When a surface Ru atom (bonded to O and 9 Ru, and to B of the adsorbate; 1.1 Å below the adsorbate-free surface's top heavy atom) beside intact adsorbed BCl3 on Ru(0001), with a quarter layer of O in hcp hollows (2×2) (coverage 0.99 per nm²) is calculated with r2SCAN on r2SCAN+rVV10 geometries (remark: at best metastable, as a reacted form is lower), the initial-state Bader charge of Ru (no core hole) is 0.14 e and the final-state partial charge on Ru from Bader analysis, including the charge of the core hole is -0.20 e.

When a surface Ru atom (bonded to 6 Al and 4 Ru, and to C and Si of the adsorbate; 0.3 Å above the adsorbate-free surface's top heavy atom) beside reacted SiMe3(NHSiMe3) (split into C5H16NSi2 (on Ru) and CH3 (on Ru)) on clean (110) surface of RuAl (areal coverage of 1.00 per square nanometer) is calculated with r2SCAN on r2SCAN+rVV10 geometries (remark: other products may be lower), the initial-state Bader charge of Ru (no core hole) is -1.46 e and the final-state partial charge on Ru from Bader analysis, including the charge of the core hole is -1.40 e.